Simulation summary

crystal; theory; remark; reaction energy (each species adsorbed separately) [eV]
CH3CHO(ads) → CH3CO(ads) + H(ads) on Si-terminated CoSi2(111); r2SCAN+rVV10//rev-vdW-DF2; not checked against measurements; -0.36